First-principles data

r2SCAN+rVV10 gives Y6GaBi2 (P-62m) a formation energy of -0.74 eV per atom.